{"compound": "h-boron nitride", "system": "antisite boron on the nitrogen sublattice neighboring an aluminum atom occupying a boron lattice site, at the measured lattice, charge +3, spin 1/2, about Cs symmetry, nucleus: N with 4 B at 1.54 to 1.57 Å, 1.57 Å from the atom with the most spin", "method": "PBEsol on HSE06 geometries", "isotropic ¹⁴N hyperfine coupling a [MHz]": 3.47, "axial ¹⁴N hyperfine coupling b (A∥ = a + 2b) [MHz]": 1.56, "quadrupole coupling eQVzz/h of ¹⁴N [MHz]": 1.07, "net spin on the atom (in its Voronoi cell) [electrons]": 0.024}
{"compound": "antipolar Pbca-HfO2 with 9.38% of the host cations replaced by lanthanum and 9.38% by vanadium", "system": "fully relaxed, single Hf26La3V3O64 SQS", "method": "r2SCAN+rVV10", "volume per cation site [Å³]": 33.51}
{"compound": "Ge-terminated Si(001)-(2×1), clean apart from the reaction site, with Ge as the top atomic layer", "system": "reaction AsH2* → AsH* + H* (decomposition of an adsorbed fragment; the group's H moves to a surface Ge atom that is two bonds from its site, and its As atom bonds to a surface Ge atom that is two bonds from its site) at the two atoms of one dimer (Ge-AsH2 and Ge-H), 2.36 nm² supercell", "method": "HSE06-D3(BJ)//r2SCAN+rVV10", "remark": "r2SCAN+rVV10 missed its lab check on barriers; a bare dimer is flat rather than buckled in some state; a spin crossing wasn't calculated; a state with two lone dangling bonds may have a lower, spin-polarized form; its electronic state is in doubt", "activation barrier [eV]": 0.97, "reverse barrier [eV]": 0.87}
{"compound": "HfZrO4", "space_group": "Pc", "system": "La on Zr's site, net spin 3 μB at charge +2 and 2 μB at charge +1", "method": "HSE06", "remark": "the same atoms are lower as another defect; the spin is unsure; the carrier changes its orbital on the way; the host also self-traps holes; such barriers missed their lab check, and real ones can be far lower", "classical capture barrier from the configuration-coordinate curves (hole capture at charge +1) [eV]": 0.11}
{"compound": "interstitial Si in amorphous Ru50Ti50", "system": "atom relaxed after insertion at the largest voids, unweighted mean over sites", "method": "r2SCAN", "remark": "this method missed its lab check; a learned potential made the glass; the glass settled further at some sites; some hops end in hardly any well; single hops understate the barrier to diffusion", "barrier of the easiest single hop [eV]": 0.95}
{"compound": "hydrolysis of Si-O in Si(OH)3-OH by water with H2SO4 assisting, in aqueous solution", "system": "1 M pre-complexed etchant, +3 explicit H2O, associative route", "method": "PBE0-D3(BJ)/SMD//B3LYP-D4", "remark": "this method missed its lab check", "Gibbs energy barrier at 25 °C (largest rise from the reactants or any minimum reached first) [kJ/mol]": 65.0, "log10 of the Eyring rate per bond in s⁻¹ (25 °C, 1 mol/L of preassociated etchant)": 1.4}
{"compound": "reactant complex of the gas-phase ligand exchange Sb(N(CH3)2)3 + AlH3 → SbH(N(CH3)2)2 + AlH2(N(CH3)2)", "system": "spin singlet", "method": "ωB97X-D3(BJ)", "Sb-N distance (bond that the reaction breaks) [Å]": 2.14, "Sb-N Mayer bond order (bond that the reaction breaks)": 0.63, "Al-H distance (bond that the reaction breaks) [Å]": 1.62, "Al-H Mayer bond order (bond that the reaction breaks)": 0.87, "Sb-H distance (bond that the reaction forms) [Å]": 2.78, "Sb-H Mayer bond order (bond that the reaction forms)": 0.09}
{"compound": "bare Ir(111) surface", "system": "ordered monolayer of the carboxylic acid C12H25NO2 (R-COOH → RCOO* + ½ H2, R = 11-aminoundecyl), Γ = 3.93 molecules nm⁻², 1/cell", "method": "rev-vdW-DF2", "remark": "not checked against measurements", "work function of the uncoated surface [eV]": 5.78}
{"compound": "amorphous oxide with a metal composition of In:Ga:Zn = 1:4:1", "system": "O atom (bonded to 3 Ga; 3.46 Å from the defect) at interstitial H (charge -1; as a hydroxyl; nearest metals Ga at 2.4 Å, Ga at 2.4 Å, Ga at 2.5 Å, In at 2.6 Å and Ga at 2.8 Å)", "method": "HSE06 on r2SCAN geometries", "remark": "such values missed their lab check; a learned potential made the glass; metals trap two of the electrons, and in HSE06 such forms are almost never as stable as charge +1; includes a lasting rearrangement of the glass", "quadrupole coupling C_Q of ¹⁷O [MHz]": 6.45}
{"compound": "TiC (titanium monocarbide)", "space_group": "Fm-3m, cubic", "system": "osmium atom occupying a titanium lattice site, rich limits from the elemental reference phases or the onset of spontaneous vacancy formation, neglecting secondary compound phases", "method": "r2SCAN", "remark": "not checked against measurements", "solution energy (Ti-rich, Os from bulk Os) [eV]": 2.04, "solution energy (C-rich, Os from bulk Os) [eV]": 1.24}
{"compound": "(001)-oriented monoclinic HfO2 after surface hydroxylation (7.6 × 10¹⁴ OH/cm² in bridging sites)", "system": "surface O atom (bonded to 2 Hf; accepting an H bond from N; 0.8 Å below the adsorbate-free surface's top heavy atom) beside reacted Sn(NMe2)4 (turned into C8H25N4Sn (with H from the slab, on Hf and O)), at a coverage of 0.95/nm²", "method": "r2SCAN on r2SCAN+rVV10 geometries", "remark": "other products may be lower", "Bader charge of O (ground state) [e]": -1.28, "Bader charge of O (with the core hole, counting its charge) [e]": -0.77}
{"compound": "the reaction Mo((CH3)3CN)2(N(CH3)2)2* → Mo((CH3)3CN)2(N(CH3)2)* + N(CH3)2* on Mo(321) precovered with 9.0 NH per nm²", "system": "1.67 nm² cell", "method": "rev-vdW-DF2", "remark": "the layer rearranges into a higher form than its reference, and a lower one may exist; the search may have missed a lower arrangement of the layer", "Mo-N distance in the transition state (breaking bond) [Å]": 2.59, "magnitude of the transition state's imaginary frequency (rigid slab) [cm-1]": 163, "net Bader charge on the adsorbate in the transition state [e]": -0.56, "zero-point correction to the forward barrier [eV]": -0.03}